First-principles data

r²SCAN+rVV10 run on CH4 on an initially clean (110) surface of GaAs, adsorbed as the whole molecule, 0.74 per square nanometre finished: shortest non-bonded adsorbate C to surface Ga distance = 3.20 Å, largest Δr(C–H) upon adsorption = 0.005 Å